r²SCAN gives sodium dichromate (Na2Cr2O7) in P-1 a Pugh's ductility index (B/G) of 2.12, a longitudinal wave speed cL of 3.75 km/s, a transverse wave speed cT of 2.02 km/s, an average sound velocity of 2.25 km/s, a θD of 277 K and a κL,min of 0.74 W/(m·K).
r²SCAN predicts that Ag3Ga4 in P-1 (remark: metallic, and in good metals electrons carry most of the heat) has a Pugh's ductility index (B/G) of 3.47, a longitudinal wave speed cL of 3.53 km/s, a transverse wave speed cT of 1.61 km/s, an average sound velocity of 1.82 km/s, a θD of 208 K and a κL,min of 0.56 W/(m·K).
r2SCAN+rVV10 predicts that La3GaO in C2/m (remark: metallic, and in good metals electrons carry most of the heat) has a Pugh's ductility index (B/G) of 1.69, a longitudinal wave speed cL of 3.40 km/s, a transverse wave speed cT of 1.96 km/s, an average sound velocity of 2.17 km/s, a θD of 211 K and a κL,min of 0.43 W/(m·K).
r²SCAN predicts that CoNi8 in I4/mmm (remark: metallic, and in good metals electrons carry most of the heat) has a Pugh's ductility index (B/G) of 2.01, a longitudinal wave speed cL of 6.33 km/s, a transverse wave speed cT of 3.46 km/s, an average sound velocity of 3.86 km/s, a θD of 524 K and a κL,min of 1.5 W/(m·K).
r2SCAN+rVV10 predicts that NpS2Cl2 in C2/m has a Pugh's ductility index (B/G) of 1.89, a longitudinal wave speed cL of 2.66 km/s, a transverse wave speed cT of 1.48 km/s, an average sound velocity of 1.65 km/s, a θD of 165 K and a κL,min of 0.35 W/(m·K).
r2SCAN+rVV10 predicts that BaMg2MnSe4 in Cmcm has a Pugh's ductility index (B/G) of 2.48, a longitudinal wave speed cL of 4.12 km/s, a transverse wave speed cT of 2.11 km/s, an average sound velocity of 2.37 km/s, a θD of 243 K and a κL,min of 0.55 W/(m·K).
r²SCAN gives Sr3Rh2Zn in R-3c (remark: metallic, and in good metals electrons carry most of the heat) a Pugh's ductility index (B/G) of 2.26, a longitudinal wave speed cL of 3.74 km/s, a transverse wave speed cT of 1.98 km/s, an average sound velocity of 2.21 km/s, a θD of 217 K and a κL,min of 0.47 W/(m·K).
r²SCAN gives ordered Mg0.5Zn0.5 in Cmcm (remark: metallic, and in good metals electrons carry most of the heat) a Pugh's ductility index (B/G) of 1.67, a longitudinal wave speed cL of 4.96 km/s, a transverse wave speed cT of 2.86 km/s, an average sound velocity of 3.18 km/s, a θD of 363 K and a κL,min of 0.87 W/(m·K).
r²SCAN predicts that FePd3Cu in Cmcm (remark: metallic, and in good metals electrons carry most of the heat) has a Pugh's ductility index (B/G) of 2.86, a longitudinal wave speed cL of 4.98 km/s, a transverse wave speed cT of 2.43 km/s, an average sound velocity of 2.73 km/s, a θD of 339 K and a κL,min of 0.95 W/(m·K).
r²SCAN predicts that Sm2Rh3Ge in R-3m (remark: metallic, and in good metals electrons carry most of the heat) has a Pugh's ductility index (B/G) of 2.89, a longitudinal wave speed cL of 4.48 km/s, a transverse wave speed cT of 2.18 km/s, an average sound velocity of 2.45 km/s, a θD of 278 K and a κL,min of 0.71 W/(m·K).
r²SCAN predicts that W3PdB3 in Cmcm (remark: metallic, and in good metals electrons carry most of the heat) has a Pugh's ductility index (B/G) of 1.89, a longitudinal wave speed cL of 6.09 km/s, a transverse wave speed cT of 3.39 km/s, an average sound velocity of 3.78 km/s, a θD of 505 K and a κL,min of 1.4 W/(m·K).
r2SCAN+rVV10 gives AgPd2AuF8 in P-1 a Pugh's ductility index (B/G) of 3.26, a longitudinal wave speed cL of 3.48 km/s, a transverse wave speed cT of 1.63 km/s, an average sound velocity of 1.83 km/s, a θD of 227 K and a κL,min of 0.65 W/(m·K).